First-principles data

According to r²SCAN+rVV10, RbAcAu₂Sb₂ in #164 has an Au–Sb nearest-neighbor distance of 2.74 Å, an Ac–Au nearest-neighbor distance of 3.40 Å and a Rb–Sb nearest-neighbor distance of 3.77 Å.